Crystal, Symmetry, Method, Remark, Result
CsBr(110)/CuGaS2(110) junction, -, r2SCAN+rVV10, -, work of interfacial separation 0.374 J m-2; d_min (film–substrate) 2.50 Å; interfacial dipole energy -2.14 eV
CaSnF6(01-12)/4H SiC(10-10) junction, -, r2SCAN+rVV10, -, work of interfacial separation 2.19 J m-2; d_min (film–substrate) 1.63 Å; interfacial dipole energy 0.658 eV
Ti(0001)/Li2PdO2(011) junction, -, r2SCAN+rVV10, -, d_min (film–substrate) 1.89 Å; interfacial dipole energy 2.18 eV
a-PScO4 on top of GaN, -, DFT (r2SCAN), a learned potential made the glass, density of the dielectric 2.58 g cm⁻³; insulator's high-frequency relative permittivity ε∞ 2.66
P63/mmc BN(0001) on Cmce Ba2PdF6(111), -, r2SCAN+rVV10, -, work of interfacial separation 0.229 J m-2; d_min (film–substrate) 1.58 Å; interfacial dipole energy 0.0117 eV
V2SiO4, "Fd-3m, no. 227", DFT (r2SCAN), -, ρ_calc 4.66 g cm⁻³; energy relative to competing phases -13 meV atom⁻¹; E_coh per atom 6.25 eV atom⁻¹
"HgCdO2(11-1)/Ca2V2O7(100) heterojunction, coincidence cell 2", -, r2SCAN+rVV10 with HSE06 band edges, -, hole barrier from HgCdO2 into Ca2V2O7 2.30 eV; electron barrier from Ca2V2O7 into HgCdO2 -0.362 eV
IrO2(100)/CdF2(110) junction, -, r2SCAN+rVV10, -, d_min (film–substrate) 2.00 Å; interfacial dipole energy 2.04 eV
β-Ga2O3/β-Al0.75In0.25GaO3 interface on a (−201) β-Al0.75In0.25GaO3 substrate, -, a dielectric-dependent hybrid+SOC, this method failed a lab check: barrier for holes, hole barrier from β-Ga2O3 into β-Al0.75In0.25GaO3 -0.0687 eV
T2-Ta5SiB2(3 1 0), "I4/mcm, no. 140", DFT (r2SCAN), -, workfunction 4.36 eV
"AlN(0001)B/4H SiC(0001)A junction, coincidence cell 3", -, r2SCAN+rVV10, -, work of interfacial separation 7.22 J m-2; d_min (film–substrate) 1.82 Å; interfacial dipole energy -1.74 eV
Tl(0001)/TiO2(100) (P42/mnm) junction, -, r2SCAN+rVV10, -, d_min (film–substrate) 2.55 Å; interfacial dipole energy -1.79 eV